[r2SCAN+rVV10] Mn2SnTe4 (Pnma): tin electric field gradient (Vzz) = -0.78 ×10²¹ V/m², EFG asymmetry parameter η at the Sn site = 0.39
[r2SCAN+rVV10] CsSnBrF2 (Cm): cesium electric field gradient (Vzz) = -5.92 ×10²¹ V/m², EFG asymmetry parameter η at the Cs site = 0.18, magnitude of e²qQ/h at the Cs site = 0.491 MHz, highest-frequency Cs NQR line = 0.105 MHz, tin electric field gradient (Vzz) = -23.4 ×10²¹ V/m², EFG asymmetry parameter η at the Sn site = 0.36
[DFT (r2SCAN)] Nb6IrGa (Pm-3): niobium electric field gradient (Vzz) = -8.47 ×10²¹ V/m², EFG asymmetry parameter η at the Nb site = 0.95, magnitude of e²qQ/h at the Nb site = 65.6 MHz, highest-frequency Nb NQR line = 10.1 MHz, iridium electric field gradient (Vzz) = 0.00 ×10²¹ V/m², gallium electric field gradient (Vzz) = 0.00 ×10²¹ V/m²
[r2SCAN+rVV10] C18H14AuCl2PSe (P-1): phosphorus electric field gradient (Vzz) = 3.29 ×10²¹ V/m², EFG asymmetry parameter η at the P site = 0.36, selenium electric field gradient (Vzz) = -53.5 ×10²¹ V/m², EFG asymmetry parameter η at the Se site = 0.50
[r2SCAN+U] pyrochlore Lu2Mn2O7: lutetium electric field gradient (Vzz) = -29.5 ×10²¹ V/m², EFG asymmetry parameter η at the Lu site = 0.00, magnitude of e²qQ/h at the Lu site = 2485 MHz, highest-frequency Lu NQR line = 533 MHz, manganese electric field gradient (Vzz) = 2.83 ×10²¹ V/m², EFG asymmetry parameter η at the Mn site = 0.00
[r2SCAN+rVV10] RbKGeTeSe2 (C2/m): tellurium electric field gradient (Vzz) = -52.9 ×10²¹ V/m², EFG asymmetry parameter η at the Te site = 0.50
[DFT (r2SCAN)] Ti3N2S (P63/mmc): nitrogen electric field gradient (Vzz) = -0.23 ×10²¹ V/m², EFG asymmetry parameter η at the N site = 0.00, magnitude of e²qQ/h at the N site = 0.112 MHz, highest-frequency N NQR line = 0.084 MHz, sulfur electric field gradient (Vzz) = 3.77 ×10²¹ V/m², EFG asymmetry parameter η at the S site = 0.00
[r2SCAN+U] CsCaPuBr6 (P-31c): cesium electric field gradient (Vzz) = -2.50 ×10²¹ V/m², EFG asymmetry parameter η at the Cs site = 0.19, magnitude of e²qQ/h at the Cs site = 0.207 MHz, highest-frequency Cs NQR line = 0.044 MHz, calcium electric field gradient (Vzz) = -0.107 ×10²¹ V/m², EFG asymmetry parameter η at the Ca site = 0.17
[DFT (r2SCAN)] NiRhIr2 (I-4m2): nickel electric field gradient (Vzz) = -1.66 ×10²¹ V/m², EFG asymmetry parameter η at the Ni site = 0.00, magnitude of e²qQ/h at the Ni site = 6.50 MHz, highest-frequency Ni NQR line = 3.25 MHz, rhodium electric field gradient (Vzz) = 1.01 ×10²¹ V/m², EFG asymmetry parameter η at the Rh site = 0.00
[DFT (r2SCAN)] Rb3NaPbO4 (P21/c): sodium electric field gradient (Vzz) = -0.76 ×10²¹ V/m², EFG asymmetry parameter η at the Na site = 0.62, magnitude of e²qQ/h at the Na site = 1.91 MHz, highest-frequency Na NQR line = 1.01 MHz, lead electric field gradient (Vzz) = 4.77 ×10²¹ V/m², EFG asymmetry parameter η at the Pb site = 0.16
[DFT (r2SCAN)] ZrAu4Al2 (Pnma): zirconium electric field gradient (Vzz) = 5.43 ×10²¹ V/m², EFG asymmetry parameter η at the Zr site = 0.09, magnitude of e²qQ/h at the Zr site = 23.1 MHz, highest-frequency Zr NQR line = 6.92 MHz
[DFT (r2SCAN)] V4W2Zn3C3 (C2/c): tungsten electric field gradient (Vzz) = 12.4 ×10²¹ V/m², EFG asymmetry parameter η at the W site = 0.05
[DFT (r2SCAN)] NaCuZrSe2S (Cmcm): sodium electric field gradient (Vzz) = 0.176 ×10²¹ V/m², EFG asymmetry parameter η at the Na site = 0.02, magnitude of e²qQ/h at the Na site = 0.443 MHz, highest-frequency Na NQR line = 0.221 MHz, copper electric field gradient (Vzz) = 1.81 ×10²¹ V/m², EFG asymmetry parameter η at the Cu site = 0.50
[DFT (r2SCAN)] Y2Ru5GeB2 (P4/mbm): boron electric field gradient (Vzz) = -0.07 ×10²¹ V/m², EFG asymmetry parameter η at the B site = 0.55, magnitude of e²qQ/h at the B site = 0.072 MHz, highest-frequency B NQR line = 0.038 MHz
[DFT (r2SCAN)] Ba2Au7Ge (P-4m2): barium electric field gradient (Vzz) = 1.93 ×10²¹ V/m², EFG asymmetry parameter η at the Ba site = 0.27, magnitude of e²qQ/h at the Ba site = 11.0 MHz, highest-frequency Ba NQR line = 5.58 MHz, germanium electric field gradient (Vzz) = -4.45 ×10²¹ V/m², EFG asymmetry parameter η at the Ge site = 0.00
[DFT (r2SCAN)] CuZn2GeSe4 (I-42m): selenium electric field gradient (Vzz) = 14.8 ×10²¹ V/m², EFG asymmetry parameter η at the Se site = 0.50
[r2SCAN+rVV10] C7H12O10PbS (P-1): lead electric field gradient (Vzz) = -16.5 ×10²¹ V/m², EFG asymmetry parameter η at the Pb site = 0.14, sulfur electric field gradient (Vzz) = -1.64 ×10²¹ V/m², EFG asymmetry parameter η at the S site = 0.30, magnitude of e²qQ/h at the S site = 2.75 MHz, highest-frequency S NQR line = 1.39 MHz
[DFT (r2SCAN)] Au8SnSb6 (P-1): tin electric field gradient (Vzz) = -17.3 ×10²¹ V/m², EFG asymmetry parameter η at the Sn site = 0.70
[DFT (r2SCAN)] La2Pt4As3P (P-4m2): lanthanum electric field gradient (Vzz) = -4.67 ×10²¹ V/m², EFG asymmetry parameter η at the La site = 0.05, magnitude of e²qQ/h at the La site = 23.3 MHz, highest-frequency La NQR line = 4.98 MHz, phosphorus electric field gradient (Vzz) = -2.57 ×10²¹ V/m², EFG asymmetry parameter η at the P site = 0.00
[DFT (r2SCAN)] LaAlSn (I41md): lanthanum electric field gradient (Vzz) = 0.82 ×10²¹ V/m², EFG asymmetry parameter η at the La site = 0.68, magnitude of e²qQ/h at the La site = 4.09 MHz, highest-frequency La NQR line = 0.834 MHz, aluminum electric field gradient (Vzz) = -0.66 ×10²¹ V/m², EFG asymmetry parameter η at the Al site = 0.23
[DFT (r2SCAN)] EuMo6S8 (P-1): europium electric field gradient (Vzz) = -15.1 ×10²¹ V/m², EFG asymmetry parameter η at the Eu site = 0.03, magnitude of e²qQ/h at the Eu site = 329 MHz, highest-frequency Eu NQR line = 98.7 MHz
[DFT (r2SCAN)] Ca3Sn (P63/m): calcium electric field gradient (Vzz) = -0.84 ×10²¹ V/m², EFG asymmetry parameter η at the Ca site = 0.01, magnitude of e²qQ/h at the Ca site = 0.827 MHz, highest-frequency Ca NQR line = 0.177 MHz, tin electric field gradient (Vzz) = -1.95 ×10²¹ V/m², EFG asymmetry parameter η at the Sn site = 0.00
[r2SCAN+U+rVV10] BaFe2Cl8 (C2/c): barium electric field gradient (Vzz) = 3.98 ×10²¹ V/m², EFG asymmetry parameter η at the Ba site = 0.59, magnitude of e²qQ/h at the Ba site = 22.7 MHz, highest-frequency Ba NQR line = 12.0 MHz, iron electric field gradient (Vzz) = 1.42 ×10²¹ V/m², EFG asymmetry parameter η at the Fe site = 0.59
[DFT (r2SCAN)] Ag2(PF6)F2 (P-3m1): silver electric field gradient (Vzz) = 0.75 ×10²¹ V/m², EFG asymmetry parameter η at the Ag site = 0.03, phosphorus electric field gradient (Vzz) = 0.22 ×10²¹ V/m², EFG asymmetry parameter η at the P site = 0.02